Calculated properties

| compound | space group | theory | calculated E_g (direct) [eV] |
|---|---|---|---|
| Na₂Cu₂ZrS₄ | C2/m | HSE06 | 0.73 |